PtK₂Te₂ [Immm] / the study of doping limits (r2SCAN, against HSE06's band edges) / upper limit of the Fermi level under n-type doping, measured down from the CBM: -0.109 eV / Fermi-level limit for hole doping, measured upward from the top of the valence band: -0.81 eV
Cd4Te3S [Pmm2] / r2SCAN+rVV10 / volumetric mass density: 5.62 g/cc / E_hull (compound itself excluded from the hull): 21 meV atom⁻¹ / cohesive energy (E_coh): 2.55 eV per atom